Simulation summary

We ran PBEsol on the band of the Si-H stretch of SiH bonded to Cl and two Si (one mode per cell) at the reacting site before the step Cl* + H* → HCl(g) (with one atom from each of two neighbouring top atoms that aren't dimerised (SiH-Cl and SiH-H); each site atom also has an outer H) on otherwise hydrogen-saturated 2×1 silicon (001) surface (2.4 nm² supercell) (remark: not checked against measurements; rough, from few k-points) and found that its infrared intensity (per cell, summed over both in-plane directions) is 290 km/mol.

When the band of the twist of NH2 bonded to Hf and N (mixed with the rock of NH2 bonded to Hf and N; bend of NH bonded to Hf and N; one mode per cell) at the reacting site after the step O-HfCl3* + N2H4 → O-HfCl2(NHNH2)* + HCl (earlier: HfCl4 binds at O-H and loses Cl as HCl) on (101) surface of α-cristobalite SiO2 with 4.9 Q³ silanols/nm² (1.6 nm² supercell) is calculated with r2SCAN+rVV10 (remark: not checked against measurements; the product may have lower forms), the infrared intensity (per cell, field normal to the surface) is 5.9 km/mol.